When the (Si_Hf–Sn_Hf) defect complex in m-HfO2 (in the q = 0 charge state) is calculated with r²SCAN (remark: such values missed their lab check, which had only other elements), the Hf 4f binding energy shift relative to defect-free bulk in the initial-state approximation (single atom 3.1 Å from the defect centre) is 0.18 eV, the Hf 4f binding energy shift relative to defect-free bulk in the initial-state approximation (single atom 4.1 Å from the defect centre) is -0.04 eV and the Hf 4f binding energy shift relative to defect-free bulk in the initial-state approximation (single atom 5.2 Å from the defect centre) is 0.42 eV.